Simulation summary

Formula  Symmetry  System  Functional  Remark  Result
amorphous indium-zinc oxide (1:3 In:Zn)  -  Zn atom (bonded to 4 O at 1.93 to 2.08 Å), defect-free, quenched sample 1  r2SCAN  such values missed their lab check; a learned potential made the glass  zinc-67 quadrupolar coupling C_Q -20.3 MHz; asymmetry parameter of the nuclear quadrupole interaction 0.84
amorphous indium zinc oxide (In:Zn = 5:1 in atomic ratio) with interstitial oxygen  -  at a site where it rests at charge 0 as a peroxide ion, with O bonded to Zn at 1.98 Å, Zn at 2.05 Å, In at 2.22 Å, and O bonded to Zn at 2.01 Å, In at 2.42 Å, In at 2.44 Å  r2SCAN  a learned potential made the glass; not checked against measurements, and a related check on crystals missed; a single hole may be bound too weakly; one site in one model  acceptor level (0/1-) below Ec -0.04 eV; acceptor level (0/1-) above Ev 0.91 eV
cyclo[CCHCHCHCH]* + * → cyclo[CCCHCHCH]* + H* on CoSi(100) (Co/Si-terminated)  -  -  r2SCAN+rVV10//rev-vdW-DF2  not checked against measurements; the slab's lower magnetic state isn't used  reaction energy with each species adsorbed separately 0.56 eV
amorphous 1:1:2 indium-gallium-zinc oxide  -  O atom (bonded to 2 In and 2 Zn; 3.76 Å from the defect) at interstitial H (charge +1; as a hydroxyl; nearest metals Ga at 2.4 Å, Zn at 2.5 Å, Zn at 2.6 Å, Zn at 2.8 Å and Ga at 2.9 Å)  r2SCAN  such values missed their lab check; a learned potential made the glass  ¹⁷O QCC (C_Q) -1.91 MHz; asymmetry parameter of the nuclear quadrupole interaction 0.81
Hf2Pd  I4/mmm  r2SCAN structure  PBEsol + Boltzmann transport with a constant mean free path  not checked against measurements  three-axis-averaged transverse orbital Δρ/ρ(0) at Bℓ = 100 T nm (ℓ the mean free path) 0.60 %; three-axis-averaged transverse orbital Δρ/ρ(0) at Bℓ = 1000 T nm (ℓ the mean free path) 22 %; orbital Δρ∥/ρ0 averaged over three axes at Bℓ = 100 T·nm 0.33 %; orbital Δρ∥/ρ0 averaged over three axes at Bℓ = 1000 T·nm 13 %
the Si adatom on Hf/Si-terminated FeB-type HfSi(001)  -  ideal cut, lowest-energy termination  RPBE + transition-state theory with r2SCAN vibrations  the same calculation in r2SCAN missed its lab check on pure metals' adatoms; this ideal face wouldn't be stable in equilibrium  log10 D of the defect itself, not weighted by its concentration, in cm²/s at 300 °C along [010] -12.4
bare TiN(100)  -  C atom (bonded to H and 2 C, and to Ti of the surface; C-C 1.36 to 1.48 Å, C-surface Ti 2.74 Å; one of 2 alike) of intact adsorbed pyridine, coverage 0.86 per nm²  r2SCAN on r2SCAN+rVV10 geometries  -  ground-state QTAIM charge of C -0.15 e; Bader charge of C with the core hole (hole charge included) -1.27 e; number of electrons gained by the adsorbate on core-hole formation from Bader analysis, which overestimates the charge transfer 0.71
bare Re(0001)  -  recoil ejection of Re from the surface, kick along the outward normal to the Re atom, which has 9 Re-Re bonds to the surface and is outermost, 0.79 nm² cell at 0 K  r2SCAN molecular dynamics  this method missed its lab check on differences between elements' cohesive energies; from the kinematics of one elastic head-on hit from behind, so not a sputtering threshold  He ion energy required to give the threshold recoil in a head-on elastic collision 134 eV; Ne ion energy required to give the threshold recoil in a head-on elastic collision 31.3 eV; Ar ion energy required to give the threshold recoil in a head-on elastic collision 19.0 eV; Kr ion energy required to give the threshold recoil in a head-on elastic collision 12.9 eV; Xe ion energy required to give the threshold recoil in a head-on elastic collision 11.4 eV; minimum incident electron energy to transfer the threshold recoil energy 593 keV
Mo(110) (clean surface)  -  reaction Mo(CO)6 → Mo(CO)6* (between the inhibitors) at a full inhibitor layer of (dimethylamino)trimethylsilane (bound by SiMe3(NMe2) → SiC5H14N* + ½ H2; 2.0 per nm²), 1.54 nm² cell, gas at 10 Pa  transition-state theory on optB88-vdW//r2SCAN+rVV10  not checked against measurements; from a constrained structure, not a true saddle; its electronic state is in doubt; the inhibitors move aside, over an unknown barrier; the top may be a constrained point on the way into the layer; with estimated vibrations  log10 of the surface reaction rate constant relative to the adsorbed state, k in s⁻¹, T = 250 °C 3.7
monoclinic hafnium dioxide  P2_1/c  N_i-N_i associate, in its lowest form at each charge  r2SCAN  not checked against measurements  lowest of the three principal elastic dipole components, charge +4, Fermi level pinned to the VBM (positive = lattice dilation) 11.1 eV; middle eigenvalue of the elastic dipole tensor, charge state +4, EF at the valence band maximum (positive for lattice expansion) 14.9 eV; P_max(q = +4, EF = E_VBM), largest eigenvalue of the elastic dipole tensor (positive = expansion) 25.5 eV
bare wurtzite ZnO(10-10)  -  ordered monolayer of the thiol C8H18S (R-SH → RS* + H*, R = octyl, H* on a surface anion), 2.98 molecules per nm², 1 per cell  BEEF-vdW on rev-vdW-DF2 geometries  not checked against measurements  average reaction energy per adsorbate (uncoated surface and gas as reference, negative = favourable) -2.21 eV
beta-trisilicon tetranitride  P6_3/m  V_N center, on the N site with 3 Si neighbours at a mean 1.73 Å, net spin 0 μB at charge +1 and 1 μB at charge 0  HISS  such barriers missed their lab check, and real ones can be far lower  Eb (Marcus), electron capture, q = +1 0.93 eV; Eb,p (classical, CC diagram, q = 0 before capture) 2.16 eV; hole capture barrier from Marcus theory (initial charge state 0) 1.04 eV